Simulation summary

adatom of vanadium on free-standing monolayer 2H-MoS2 by dielectric-dependent range-separated hybrid r2SCAN → most stable charge with Fermi level in mid gap 1 e, highest stable charge 2 e, lowest stable charge 0.00 e
Ru interstitial impurity inside a free-standing trigonal-prismatic (2H) WS₂ monolayer by dielectric-dependent range-separated hybrid r2SCAN (remark: its charges may be different centres; a charge is only barely stable) → most stable charge with Fermi level in mid gap 0.00 e, highest stable charge 1 e, lowest stable charge -1 e
In substituting for S in free-standing monolayer 1T-HfS₂ by r2SCAN+rVV10 (remark: a further charge may be stable) → most stable charge with Fermi level in mid gap 2 e
substrate-free 1L-InSe with one adsorbed Si atom by dielectric-dependent range-separated hybrid r2SCAN (remark: a further charge may be stable) → most stable charge with Fermi level in mid gap 1 e, highest stable charge 2 e, lowest stable charge -1 e
single Fe atom adsorbed on a suspended 2H-MoSe₂ monolayer by dielectric-dependent range-separated hybrid r2SCAN → most stable charge with Fermi level in mid gap 1 e, highest stable charge 1 e, lowest stable charge -1 e